Computed values

At the hybrid DFT (HSE06) level, Y3AgSiS7 in No. 173 shows a total magnetic moment per atom of 0.00 μB per atom.